The reaction O-[C6H12BO2]* + HfCl4 → O-HfCl3* + [C6H12BO2]Cl at a full inhibitor layer of pinacolborane (bound by HBpin + H* → BC6H12O2* + H2; 3.3 per nm²) on amorphous HfO₂ surface with an OH density of 6.7 nm⁻² (supercell area 1.19 nm², p_gas = 10 Pa) was studied in transition-state theory on r²SCAN+rVV10 (remark: not checked against measurements; a surface atom is drawn up, over an unknown barrier; an unconfirmed saddle; includes a rearrangement of the surface; one patch of a glass that a learned potential made; other bonds change too; the top may be a constrained point on the way into the layer; with estimated vibrations), where its log10(r_net / s⁻¹) per site at 150 °C, competing reactions neglected equals -14.3, its log10(r_net / s⁻¹) per site at 250 °C, competing reactions neglected equals -11.8 and its log10(r_net / s⁻¹) per site at 350 °C, competing reactions neglected equals -10.1.